When monoclinic Sr$_{2}$Mg$_{2}$AgAu$_{3}$Zn$_{2}$ [C2] is calculated with PET-MAD-S 1.6 (machine-learned potential), the formation energy is -0.49 eV/atom.

When orthorhombic ScUCu$_{4}$Si$_{4}$ [Imma] is calculated with PBEsol, the formation energy is -0.36 eV/atom.

When rhombohedral CdHg$_{4}$Se$_{2}$Te$_{3}$ [R3m] is calculated with PBEsol, the formation energy is -0.20 eV/atom.

When orthorhombic FeCoNi$_{3}$ [Cmcm] is calculated with HSE06 (remark: doubtful: it includes the strain energy of another functional's geometry), the formation energy is -0.18 eV/atom.

We ran PBEsol on Ti4RuAg [P4/mmm] and found that its formation energy is -0.29 eV/atom.

When CaCdV2O7 [C2] is calculated with PBEsol, the formation energy is -2.41 eV/atom.

We ran MACE-MPA-0 (machine-learned potential) on cubic Sc$_{6}$Sn$_{2}$O [Fm-3m] and found that its formation energy is -1.06 eV/atom.

When tetragonal strontium thiogallate (SrGa$_{2}$S$_{4}$) [I422] is calculated with PET-OMat-S (machine-learned potential), the formation energy is -1.14 eV/atom.

We ran r2SCAN on triclinic Al$_{4}$B$_{4}$P$_{2}$Sb$_{5}$As [P1] and found that its formation energy is 0.15 eV/atom.

When tetragonal Ti$_{4}$RuFe$_{3}$ [P4/mmm] is calculated with PBEsol, the formation energy is -0.53 eV/atom.

We ran HSE06 on tetragonal In$_{4}$GeS$_{3}$ [I4/mmm] (remark: doubtful: it includes the strain energy of another functional's geometry) and found that its formation energy is -0.34 eV/atom.

When trigonal LaAuAsH [P3m1] is calculated with PBEsol, the formation energy is -0.84 eV/atom.

We ran HSE06 on monoclinic Ag$_{2}$CdGeSeTe$_{3}$ [Cm] and found that its formation energy is -0.30 eV/atom.

We ran HSE06 on orthorhombic Cu$_{3}$GeO$_{4}$ [Pmn2$_{1}$] (remark: doubtful: it includes the strain energy of another functional's geometry) and found that its formation energy is -0.88 eV/atom.

We ran r2SCAN on CdHg3S2Te2 [Amm2] and found that its formation energy is -0.28 eV/atom.

When tetragonal Nb$_{3}$B$_{2}$ [P4/mbm] is calculated with PET-OMat-S (machine-learned potential), the formation energy is -0.63 eV/atom.